Calculated properties

RPBE on r²SCAN geometries run on Nb interstitial in a-Pd80Si20, optimized from starting points in the largest free-volume pockets, avg. over sites (remark: not checked against measurements; a learned potential made the glass; other atoms move most in some hops) finished: solution energy at the easiest hop's saddle (against bulk Nb) = 0.88 eV
PBEsol on r²SCAN geometries run on Na interstitial in a-Ru72B28, optimized from starting points in the largest free-volume pockets, avg. over sites (remark: not checked against measurements; a learned potential made the glass; other atoms move most in some hops) finished: solution energy at the easiest hop's saddle (against bulk Na) = 4.72 eV
RPBE on r²SCAN geometries run on La interstitial in a-Ta36Si14N50, optimized from starting points in the largest free-volume pockets, avg. over sites (remark: the same calculation in r2SCAN missed its lab check; a learned potential made the glass; other atoms move most in some hops; the glass settled further at some sites; an estimate, as the glass settled further at some sites; single hops understate the barrier to diffusion) finished: solution energy at the easiest hop's saddle (against bulk La) = 1.90 eV